Computed values

Compound & Space group & System & Method & Remark & Binding energy (positive if they attract) (Fermi level at the host's own trapped hole's level) [eV] \\
\hline
HfO2 & Pca21 & Sr on Hf's site next to a vacancy of O & hybrid DFT (HSE06) & the host may rearrange around Sr_Hf–v_O(+2); the host may rearrange around Sr_Hf(+2) & 0.26 \\